| compound | space group | case | theory | result |
|---|---|---|---|---|
| Hf2SnS5Se | - | Zr on the Hf site (next to 6 S) in a sheet, site fraction 1/6 | r²SCAN | electron affinity (EA) 5.49 eV |
| FePtPdNi | R3m | - | EAM (force field) | cell volume per atom 12.9 Å³ per atom |
| (100)-oriented AgCu6 surface | No. 71 | 5.3 Å thick | r²SCAN | work function Φ 4.39 eV |
| NbPd9Ag2 | No. 123 | neutral Pd antisite on the Ag site, calculated in a cell of 24 atoms | TM | density of states within about 0.4 eV of the Fermi energy 0.896 states/eV per atom |